{"formula": "hydrogen loss from adsorbed CH2CHCH (CH2CHCH* → CHCHCH* + H*) on the Ni/Si-terminated NiSi(010) slab with bulk axes b < a < c", "xc": "harmonic transition-state theory on rev-vdW-DF2", "remark": "this method missed its lab check on barriers", "log10 of the forward rate constant in s⁻¹ (200 °C)": 4.0, "log10 of the forward rate constant in s⁻¹ (300 °C)": 5.7, "log10 of the forward rate constant in s⁻¹ (400 °C)": 6.9, "log10 of the backward rate constant in s⁻¹ (300 °C, per site at unit coverages)": 5.9}
{"formula": "dissociation of adsorbed SiClI to adsorbed SiI and Cl on Sc/Si-terminated ScSi(010) (unit cell with c < a < b)", "xc": "harmonic transition-state theory on optB88-vdW//rev-vdW-DF2", "remark": "the same calculation in rev-vdW-DF2 missed its lab check on barriers; the saddle is mainly another motion than the bond's breaking", "log10 of the forward rate constant in s⁻¹ (200 °C)": 12.0, "log10 of the forward rate constant in s⁻¹ (300 °C)": 12.0, "log10 of the forward rate constant in s⁻¹ (400 °C)": 12.0, "log10 of the backward rate constant in s⁻¹ (300 °C, per site at unit coverages)": -2.5}
{"formula": "the reaction Al(CH3O)* → Al* + CH3O* on Al-terminated D023-ZrAl3(110)", "xc": "harmonic transition-state theory on RPBE//rev-vdW-DF2", "remark": "the barrier may be far too high, as the top wasn't joined to the reactant; no saddle, as the path falls straight to the products", "log10 of the forward rate constant in s⁻¹ (200 °C)": 9.2, "log10 of the forward rate constant in s⁻¹ (300 °C)": 9.8, "log10 of the forward rate constant in s⁻¹ (400 °C)": 10.3, "log10 of the backward rate constant in s⁻¹ (300 °C, per site at unit coverages)": 5.4}
{"formula": "SiHCl2–H bond-breaking step SiH2Cl2* → SiHCl2* + H* on Si-terminated NiSi2(111) with 5.2 CH2CHCH2 nm⁻² preadsorbed", "case": "A = 1.15 nm²", "xc": "harmonic transition-state theory on rev-vdW-DF2", "remark": "this method missed its lab check on clean surfaces' barriers; the surface itself rearranges; the layer has a lower arrangement that the search missed; the barrier may be too high, as the path starts above the reactants' lowest state; the layer rearranges into a higher form than its reference, and a lower one may exist; the search may have missed a lower arrangement of the layer", "log10 of the forward rate constant in s⁻¹ (200 °C)": -6.7, "log10 of the forward rate constant in s⁻¹ (300 °C)": -3.5, "log10 of the forward rate constant in s⁻¹ (400 °C)": -1.3, "log10 of the backward rate constant in s⁻¹ (300 °C, per site at unit coverages)": -2.6}
{"formula": "SiH3Br(ads) → SiH3(ads) + Br(ads) on the Mo(110) surface", "xc": "harmonic transition-state theory on optB88-vdW//rev-vdW-DF2", "remark": "the same calculation in rev-vdW-DF2 missed its lab check on barriers; the path may rise further; it probably has a faster way to split; only an estimate, as no saddle converged", "log10 of the forward rate constant in s⁻¹ (200 °C)": 11.3, "log10 of the forward rate constant in s⁻¹ (300 °C)": 11.5, "log10 of the forward rate constant in s⁻¹ (400 °C)": 11.6, "log10 of the backward rate constant in s⁻¹ (300 °C, per site at unit coverages)": 0.8}
{"formula": "the reaction SiH3SiH2* → SiH3* + SiH2* on Si-terminated HfSi(210) (axes b < c < a)", "xc": "harmonic transition-state theory on rev-vdW-DF2", "remark": "this method missed its lab check on barriers; an adsorbate has partly split", "log10 of the forward rate constant in s⁻¹ (200 °C)": 4.7, "log10 of the forward rate constant in s⁻¹ (300 °C)": 6.2, "log10 of the forward rate constant in s⁻¹ (400 °C)": 7.2}
{"formula": "the reaction Si2Cl6* → SiCl2SiCl3* + Cl* on Si-terminated tetragonal MoSi2(112) precovered with 16.9 Si per nm²", "case": "1.24 nm² cell", "xc": "harmonic transition-state theory on optB88-vdW//rev-vdW-DF2", "remark": "the same calculation in rev-vdW-DF2 missed its lab check on clean surfaces' barriers; the surface itself rearranges; the layer rearranges into a lower form than its reference; the layer has a lower arrangement that the search missed; counts from the reactant's rearranged layer; DFT didn't follow the whole path; may be too fast, as any rise to the separated fragments isn't counted", "log10 of the forward rate constant in s⁻¹ (200 °C)": 9.5, "log10 of the forward rate constant in s⁻¹ (300 °C)": 10.0, "log10 of the forward rate constant in s⁻¹ (400 °C)": 10.3}
{"formula": "BF* → B* + F* on Pt(111)", "xc": "harmonic transition-state theory on optB88-vdW//rev-vdW-DF2", "remark": "the same calculation in rev-vdW-DF2 missed its lab check on barriers", "log10 of the forward rate constant in s⁻¹ (200 °C)": -19.8, "log10 of the forward rate constant in s⁻¹ (300 °C)": -14.1, "log10 of the forward rate constant in s⁻¹ (400 °C)": -10.1, "log10 of the backward rate constant in s⁻¹ (300 °C, per site at unit coverages)": 9.5}
{"formula": "dissociation of adsorbed N2H4 into 2 adsorbed NH2 on Ir(111) with 2.9 preadsorbed CH2CHCH2 per nm²", "case": "A = 1.03 nm²", "xc": "harmonic transition-state theory on r2SCAN+rVV10//rev-vdW-DF2", "remark": "the same calculation in rev-vdW-DF2 missed its lab check on clean surfaces' barriers; the layer rearranges into a higher form than its reference, and a lower one may exist", "log10 of the forward rate constant in s⁻¹ (200 °C)": 10.0, "log10 of the forward rate constant in s⁻¹ (300 °C)": 10.4, "log10 of the forward rate constant in s⁻¹ (400 °C)": 10.6, "log10 of the backward rate constant in s⁻¹ (300 °C, per site at unit coverages)": -1.9}
{"formula": "reaction C2H5* → C2H4* + H* on Al-terminated Al3Ta(110) precovered with 4.3 C2H5 per nm²", "case": "A = 1.4 nm²", "xc": "harmonic transition-state theory on r2SCAN+rVV10//rev-vdW-DF2", "remark": "the same calculation in rev-vdW-DF2 missed its lab check on clean surfaces' barriers", "log10 of the forward rate constant in s⁻¹ (200 °C)": 1.9, "log10 of the forward rate constant in s⁻¹ (300 °C)": 3.8, "log10 of the forward rate constant in s⁻¹ (400 °C)": 5.1, "log10 of the backward rate constant in s⁻¹ (300 °C, per site at unit coverages)": 3.6}
{"formula": "the reaction Al(CH3CH(CH2)CH3)(dmap)* → Al(dmap)* + CH3CH(CH2)CH3* on Al-terminated NiAl(100)", "case": "dmap: 1-dimethylamino-2-propoxide", "xc": "harmonic transition-state theory on rev-vdW-DF2", "remark": "this method missed its lab check on barriers; the saddle has no imaginary mode on a rigid slab", "log10 of the forward rate constant in s⁻¹ (200 °C)": 6.6, "log10 of the forward rate constant in s⁻¹ (300 °C)": 7.6, "log10 of the forward rate constant in s⁻¹ (400 °C)": 8.3, "log10 of the backward rate constant in s⁻¹ (300 °C, per site at unit coverages)": 4.6}
{"formula": "NiCl2* → NiCl* + Cl* on the Ni-terminated δ-Ni2Si(100) surface (b < a < c setting) with 11.5 H/nm² preadsorbed", "case": "A = 1.05 nm²", "xc": "harmonic transition-state theory on rev-vdW-DF2", "remark": "this method missed its lab check on clean surfaces' barriers", "log10 of the forward rate constant in s⁻¹ (200 °C)": 9.6, "log10 of the forward rate constant in s⁻¹ (300 °C)": 10.1, "log10 of the forward rate constant in s⁻¹ (400 °C)": 10.6, "log10 of the reaction probability per collision from the gas (300 °C, if the layer doesn't block it)": 0.0}
{"formula": "surface reaction Ru(dmbd)(CO)3* -> Ru(CO)3* + dmbd* over the (10-15) facet of Ru precovered with 5.9 NH per nm²", "case": "1.69 nm² cell, dmbd: 2,3-dimethylbutadiene", "xc": "harmonic transition-state theory on rev-vdW-DF2", "remark": "this method missed its lab check on clean surfaces' barriers; the layer rearranges into a higher form than its reference, and a lower one may exist; an adsorbed state may be short-lived; the search may have missed a lower arrangement of the layer; may be too fast, as any rise to the separated fragments isn't counted", "log10 of the forward rate constant in s⁻¹ (200 °C)": 5.7, "log10 of the forward rate constant in s⁻¹ (300 °C)": 7.1, "log10 of the forward rate constant in s⁻¹ (400 °C)": 8.1}
{"formula": "surface step Ti(CH3)Cl2* → TiCl2* + CH3* on silicon/titanium-terminated C54-TiSi2(131), cell axes a < b < c", "xc": "harmonic transition-state theory on r2SCAN+rVV10//rev-vdW-DF2", "remark": "the same calculation in rev-vdW-DF2 missed its lab check on barriers", "log10 of the forward rate constant in s⁻¹ (200 °C)": 8.2, "log10 of the forward rate constant in s⁻¹ (300 °C)": 8.8, "log10 of the forward rate constant in s⁻¹ (400 °C)": 9.3, "log10 of the backward rate constant in s⁻¹ (300 °C, per site at unit coverages)": 8.7}
{"formula": "SiH2I2* → SiH2I* + I* on Co/Si-terminated CoSi(100) with 0.6 iPr-dad per nm²", "case": "1.56 nm² cell, iPr-dad: 1,4-diisopropyl-1,4-diazabutadiene", "xc": "harmonic transition-state theory on rev-vdW-DF2", "remark": "this method missed its lab check on clean surfaces' barriers; an adsorbed state may be short-lived; it may split as it lands", "log10 of the forward rate constant in s⁻¹ (200 °C)": 11.9, "log10 of the forward rate constant in s⁻¹ (300 °C)": 12.1, "log10 of the forward rate constant in s⁻¹ (400 °C)": 12.2}
{"formula": "dissociation of adsorbed CH2CHCH2 into adsorbed CH2CHCH and H on the N/Ti-terminated TiN(100) surface", "xc": "harmonic transition-state theory on r2SCAN+rVV10//rev-vdW-DF2", "remark": "the same calculation in rev-vdW-DF2 missed its lab check on barriers", "log10 of the forward rate constant in s⁻¹ (200 °C)": -6.4, "log10 of the forward rate constant in s⁻¹ (300 °C)": -3.1, "log10 of the forward rate constant in s⁻¹ (400 °C)": -0.7, "log10 of the backward rate constant in s⁻¹ (300 °C, per site at unit coverages)": 8.1}